{"compound": "InSn2Te4", "space_group": "I-42d, no. 122", "method": "r²SCAN", "mean density of states in a window of roughly ±0.4 eV centred on EF [states/eV per atom]": 0.319}
{"compound": "Al2PSb (11-20)", "space_group": "R3m, no. 160", "system": "4.1 Å thin film", "method": "HSEsol", "IP [eV]": 6.01}
{"compound": "YRh2Sn", "space_group": "P63/mmc", "system": "(10-10) surface, 11.5 Å film", "method": "r²SCAN", "calculated band gap [eV]": 0.00}
{"compound": "RbAu3Si (11-20)", "space_group": "R3m, no. 160", "system": "10.2 Å thin film", "method": "GGA-PBEsol", "WF [eV]": 3.78}
{"compound": "MgHfPd2", "space_group": "Cmmm, no. 65", "method": "HSE", "mean density of states in a window of roughly ±0.4 eV centred on EF [states/eV per atom]": 0.440}
{"compound": "CaHf2Ni9", "space_group": "C2/m, no. 12", "system": "point defect Fe_Ni (site 2 of 3), on 1 of 27 sublattice sites", "method": "r2SCAN+rVV10", "mean density of states in a window of roughly ±0.4 eV centred on EF [states/eV per atom]": 0.799, "spin polarisation near the Fermi level [%]": -27.07, "net spin magnetic moment per cell [Bohr magnetons]": 6.948, "maximum local spin moment [Bohr magnetons]": 3.197}
{"compound": "HfSn3S6Se2", "space_group": "C2/m", "method": "HSE", "calculated largest gap near EF [eV]": 1.208, "calculated occupied-unoccupied gap [eV]": 1.208}
{"compound": "Zn3Al3Ga2", "space_group": "R-3m", "method": "MACE-MPA-0 (machine-learned potential)", "compression modulus [GPa]": 64}
{"compound": "Sr2FeMoO6 (100)", "space_group": "I4/m, no. 87", "system": "11.0 Å thin film", "experimental value": "bulk Sr2FeMoO6 (tetragonal double perovskite, I4/m): band gap 0 eV (metallic, no gap)", "method": "GGA-PBEsol", "calculated band gap [eV]": 0.00}
{"compound": "Sr2RuH6 (110)", "space_group": "Fm-3m, no. 225", "system": "10.6 Å thin film", "method": "GGA-PBEsol", "conduction band minimum below the vacuum level [eV]": 2.05}
{"compound": "PdB23Si8", "space_group": "Cm", "method": "r²SCAN", "lattice constant a [Å]": 14.19, "b lattice parameter [Å]": 8.406, "c [Å]": 6.219}
{"compound": "TiMo3 (010)", "space_group": "Cmmm, no. 65", "system": "11.2 Å thin film", "method": "r2SCAN+SOC", "E_surf [J m⁻²]": 2.74}